| Formula | Symmetry | System | Method | Remark | Result |
|---|---|---|---|---|---|
| niobium digermanide | P3_212 | Pt_Ge, on 1 of 18 sublattice sites | PBEsol | - | average DOS within approximately ±0.4 eV of the Fermi level 0.380 states/eV per atom |
| Ta2Se | P4/nmm | Pt substituting for Ta (13-fold site), 1 in 16 | r2SCAN-L | doubtful: it includes the strain energy of another functional's geometry | substitution energy E_sub -0.22 eV |
| nickel(II) diselenite | C2/c | - | TASK | - | largest local magnetic moment (spin contribution) 1.737 μB |
| Co8 Li3 Si4 Ti1 | Pm-3m | - | PBEsol | doubtful | average DOS within approximately ±0.4 eV of the Fermi level 0.368 states/eV per atom |
| Al3 Co1 Ir1 Rh1 | P4mm | Ag_Ir, on 1 of 4 sublattice sites | r2SCAN | - | unit-cell edge length a 2.952 angstrom; c-axis lattice parameter 8.882 angstrom; average distance from the impurity site to the 14 nearest atoms 2.786 angstrom; ΔV_atom/V_atom 1.690 % |
| Pd4Se3S5 | P3m1 | - | LDA | - | average DOS within approximately ±0.4 eV of the Fermi level 0.368 states/eV per atom |
| Pd4 Pt5 Ru1 (110) surface | P4/mmm | 3.9 Å slab | PBEsol | - | theoretical VBM–CBM gap 0.00 eV |
| Cu1 F1 Sr1 Te1 | P4/nmm | Y_Sr, 25% Y substitution | r2SCAN+D3(BJ) | - | net spin magnetization integrated over the cell 1 μB; largest local magnetic moment (spin contribution) 0.207 μB |